With r2SCAN+rVV10 shifted to the HSE06 gap, we obtain for Al4BaTe7 (Pmn2_1) a refractive index at 589 nm (along a) of 2.99, a refractive index at 589 nm (along b) of 2.90 and a refractive index at 589 nm (along c) of 2.87. Calculations on HfCaSb (P4/nmm) with r2SCAN+rVV10 yield a calculated band gap with spin-orbit coupling of 0.00 eV. Calculations on YMg4Ir (Pmma) with r²SCAN yield a field gradient Vzz (Y) of 6.00 ×10²¹ V/m² and a field gradient's asymmetry (Y) of 0.62. Calculations on Hg2GeF8 (C2/m) with r2SCAN shifted to the HSE06 gap yield a refractive index at long wavelengths of 1.63, an electronic permittivity of 2.65, a refractive index at 589 nm of 1.65, a birefringence at long wavelengths of 0.075, a birefringence at 589 nm of 0.086 and a Abbe number of 39. With r²SCAN, we obtain for Tl2ZrF6 (P42/mnm) an electrons per atom (filled shells, Tl 6s) of 1.9, a band centre from the valence band top (filled shells, Tl 6s) of -1.71 eV, an electrons per atom (filled shells, Tl 6p) of 0.3, a band centre from the valence band top (filled shells, Tl 6p) of -3.12 eV, an electrons per atom (filled shells, Zr 4d) of 1.5 and a band centre from the valence band top (filled shells, Zr 4d) of -3.78 eV. Calculations on ZrInCuS3 (P2_1/m) with r2SCAN shifted to the HSE06 gap yield a refractive index at 589 nm (along a) of 3.24, a refractive index at 589 nm (along b) of 3.68 and a refractive index at 589 nm (perpendicular to the ab plane) of 3.97. With r2SCAN+rVV10, we obtain for CuPd2Ba6 (C2/m) a bulk modulus of 13 GPa. Calculations on PdRh4V5 (P4/mmm) with r²SCAN yield a nearest neighbours (V–Rh) of 2.63 Å and a nearest neighbours (Pd–Pd) of 2.72 Å.